We ran r2SCAN meta-GGA on SrCo$_{2}$NbN$_{3}$ (Cmmm) (remark: the magnetic order is undecided) and found that its maximum on-site magnetic moment is 2.10 μ_B, its saturation magnetic polarisation J$_{s}$ is 0.40 T, its abs((N_↑ − N_↓)/(N_↑ + N_↓)) at E$_{F}$ is 62 % and its E(lowest non-FM order) − E(FM) is 0.0 meV per magnetic atom. We ran r²SCAN+U on CoPtGa$_{2}$O$_{6}$ (Ibca) and found that its maximum on-site magnetic moment is 2.56 μ_B, its saturation magnetic polarisation J$_{s}$ is 0.00 T and its E(lowest non-FM order) − E(FM) is -2 meV per magnetic atom. When SrTiC (C2/m) is calculated with r2SCAN meta-GGA (remark: the magnetic order is undecided), the maximum on-site magnetic moment is 0.10 μ_B, the saturation magnetic polarisation J$_{s}$ is 0.04 T and the abs((N_↑ − N_↓)/(N_↑ + N_↓)) at E$_{F}$ is 5 %. When rhombohedral BiFeO3 (R3c) is calculated with HSE06 hybrid DFT, the maximum on-site magnetic moment is 3.93 μ_B, the saturation magnetic polarisation J$_{s}$ is 0.00 T and the E(lowest non-FM order) − E(FM) is -188 meV per magnetic atom. Experiment gives it an ordered moment of 3.8 μB (for Fe, approximate). Experiment gives BiFeO3 (rhombohedral, R3c) a saturation magnetisation of 0.00616 T (film, weak ferromagnetism, from M-H loop).